DFT results

Formula	System	Functional	Remark	Result
bare Mo(110) slab	MoO2Cl2 adsorbed on a full inhibitor layer of methanesulfonic acid (bound by MeSO3H → CH3SO3* + ½ H2; 5.9 per nm²), 1.54 nm² periodic slab model	r2SCAN+rVV10	-	shortest distance from the molecule's Mo to an inhibitor's O 2.27 Å; height of the precursor's Mo above the undisturbed layer's top heavy atom 2.2 Å; net Bader charge of the adsorbed molecule -0.30 e
non-crystalline SiO2 with 4.1 surface OH groups per square nanometer	MoCl5 adsorbed on a full inhibitor layer of CF3COOH (bound by CF3COOH + OH* → C2O2F3* + H2O; 3.4 per nm²), 1.45 nm² periodic slab model	r2SCAN+rVV10	one patch of a glass that a learned potential made; the slab has a lower form	shortest distance from the molecule's Mo to an inhibitor's O 2.31 Å; height of the precursor's Mo above the undisturbed layer's top heavy atom -0.4 Å; net Bader charge of the adsorbed molecule 0.00 e
bare W(110) slab	MoO2Cl2 adsorbed on a full inhibitor layer of butanal (bound by butanal → C4H7O* + ½ H2; 4.0 per nm²), less one molecule per cell,, 1.48 nm² periodic slab model	r2SCAN+rVV10	-	shortest distance from the molecule's Mo to an inhibitor's O 2.06 Å; shortest distance from the molecule's O to the surface's W 1.96 Å; height of the precursor's Mo above the undisturbed layer's top heavy atom -2.3 Å; net Bader charge of the adsorbed molecule -1.42 e